r2SCAN+rVV10 run on p(2×1)-O/Mo(110) (0.5 ML, threefold hollow), surface O atom (bonded to 3 Mo, and to Hf of the adsorbate; 0.1 Å above the adsorbate-free surface's top heavy atom; one of 2 alike) beside intact adsorbed Hf(NMe2)4, θ = 0.89 nm⁻² (remark: partly dissociated, with a bond stretched by over 18%; at best metastable, as a reacted form is lower) finished: shortest O–Mo bond length = 2.05 Å, maximum O–Mo bond length = 2.22 Å, d(O–Hf_ads) = 2.18 Å